DFT results

Crystal; Symmetry; System; Functional; Result; observed
NiK₂Te₂; Immm; -; r2SCAN+rVV10; enthalpy of formation -0.78 eV atom⁻¹; -
PbSnO3; Pnma; -; r2SCAN meta-GGA; magnetic moment 0.00 μ_B/atom; -
Be2B2O5; Pna21; -; r2SCAN meta-GGA; "density 3.10 g/cm³; cohesive energy (E_coh) 6.55 eV atom⁻¹"; -
W₃Si₆C₆N₁₄; P6̄2m; -; HSE06 hybrid DFT; calculated Eg (direct) 1.57 eV; -
FeCO₃; C2/c; -; r2SCAN+U; "site magnetic moment (max.) 3.50 μB; saturation magnetic polarisation Js 0.00 T; energy by which FM order is favored over the best competing order -6 meV per magnetic atom"; FeCO3 (calcite type, R-3c): ordered moment = 5 μB (for Fe, neutron diffraction)
PdMgSr; Pnma; -; GGA-PBE; cell volume per atom 25.4 Å^3/atom; -
SnO; R3c; -; rev-vdW-DF2; magnetic moment 0.00 μ_B/atom; -
LuNi2Si; P63/mmc; -; r2SCAN meta-GGA; cell volume per atom 14.8 Å^3/atom; -
AlHAsO4(OH); Cc; -; r2SCAN+rVV10; cell volume per atom 9.5 Å^3/atom; -
In₂TlRb₂; I4/mmm; -; r2SCAN+rVV10; "modulus of rigidity (G) 13 GPa; Young's modulus (Y) 33 GPa"; -
Pd2SBr2; I41/amd; -; r2SCAN+rVV10; enthalpy of formation -0.37 eV atom⁻¹; -
CaMnB₂O₆; R3̄; element: Li; the filling of voids (a learned potential's choice of filling); lithium uptake in atoms per formula unit 1; -
elpasolite LaNaCs₂Br₆; -; -; HSE06 hybrid DFT; calculated Eg 5.51 eV; -
Rh₂Fe₆N; P4mm; -; r2SCAN meta-GGA; "density 8.46 g/cm³; energy relative to competing phases 65 meV atom⁻¹; cohesive energy (E_coh) 4.96 eV atom⁻¹; DOS at the Fermi level 0.44 per eV per atom"; -
CsSnBr3; Pna21; -; r2SCAN+rVV10; cell volume per atom 38.0 Å^3/atom; -
Ga₂Np; P4₃32; -; r2SCAN meta-GGA; enthalpy of formation -0.35 eV atom⁻¹; -
HfSe₃; P2₁/m; -; HSE06+D3; enthalpy of formation -1.21 eV atom⁻¹; -
K2PtP2; Cmcm; -; GGA-PBE; cell volume per atom 27.3 Å^3/atom; -
BiRhBa; P6₃/mmc; -; GGA-PBE; cell volume per atom 31.3 Å^3/atom; -
Ca₂NI; P6₃/mmc; -; HSE06, on the structure from r2SCAN, of the electrons alone, at long wavelengths; "n (HSE06) 2.230; HSE06-calculated refractive-index anisotropy Δn 0.019"; -
Fe₂O₃; Pnma; -; r2SCAN+U+rVV10; magnetic moment 0.00 μ_B/atom; Fe2O3 (γ (maghemite)): saturation moment per atom = 0.478 μB
DyAl₃B₄O₁₂; R32; -; GGA-PBE; enthalpy of formation -2.81 eV atom⁻¹; -
Te6BrCl2; Cm; -; r2SCAN+rVV10; "density 5.20 g/cm³; energy relative to competing phases 24 meV atom⁻¹; cohesive energy (E_coh) 2.40 eV atom⁻¹"; -
ThCa₂O₄; Cmcm; -; r2SCAN+rVV10; cell volume per atom 14.5 Å^3/atom; -
T′-phase CuPr₂O₄; -; -; GGA-PBE; enthalpy of formation -2.50 eV atom⁻¹; -
Mn₄Y₂Ca₃O₁₁; P1; -; r2SCAN+U; "site magnetic moment (max.) 4.11 μB; saturation magnetic polarisation Js 0.00 T; energy by which FM order is favored over the best competing order -13 meV per magnetic atom"; -
Sr4MnO5; P3m1; -; r2SCAN+U; cell volume per atom 16.6 Å^3/atom; -
Cd₄KP₃; P4/mmm; -; GGA-PBE; enthalpy of formation -0.18 eV atom⁻¹; -
RbSbSe2; C2/c; -; GGA-PBE; magnetic moment 0.00 μ_B/atom; -
K13Fe4O17; P-1; gap: HSE06, wavelength: 589, thickness: 500; an independent-particle absorption spectrum (r2SCAN+U, shifted to HSE06's gap); "calculated absorption onset offset E_onset − Eg 0.00 eV; refractive index at 589 nm 2.11; Δn(589 nm) 0.374"; -
Au₃Th₆La; P6₃mc; -; r2SCAN meta-GGA; cell volume per atom 29.9 Å^3/atom; -
Ba₅GeO₃; Cmcm; -; r2SCAN meta-GGA; "modulus of rigidity (G) 20 GPa; Young's modulus (Y) 52 GPa"; -